Calculated properties

## Ti<sub>6</sub>VRh<sub>5</sub> [Immm, No. 71]
r2SCAN results
colour parameter L*: 80
a*: 2
CIE b*: 11
CIELAB chroma C*: 12